{"formula": "TiTaP₂ (titanium tantalum phosphide)", "sg": "P-3m1", "xc": "DFT (r2SCAN)", "quadrupole coupling size (Ta) [MHz]": 1521, "highest NQR line (Ta) [MHz]": 326, "field gradient Vzz (P) [×10²¹ V/m²]": 0.26, "field gradient's asymmetry (P)": 0.00}
{"formula": "Na₃NpSb₃Se₈", "sg": "R-3m", "xc": "r²SCAN+rVV10", "quadrupole coupling size (Sb) [MHz]": 33.0, "highest NQR line (Sb) [MHz]": 9.42}
{"formula": "CaMgMnF₆ (calcium magnesium manganese fluoride)", "sg": "P-31c", "xc": "r²SCAN+U", "quadrupole coupling size (Mg) [MHz]": 1.71, "highest NQR line (Mg) [MHz]": 0.513, "field gradient Vzz (Mn) [×10²¹ V/m²]": 1.73, "field gradient's asymmetry (Mn)": 0.00, "quadrupole coupling size (Mn) [MHz]": 13.8, "highest NQR line (Mn) [MHz]": 4.14}
{"formula": "Ba₂MgThS₅ (barium magnesium thorium sulfide)", "sg": "Cmc2₁", "xc": "r²SCAN+rVV10", "quadrupole coupling size (Th) [MHz]": 1227, "highest NQR line (Th) [MHz]": 342}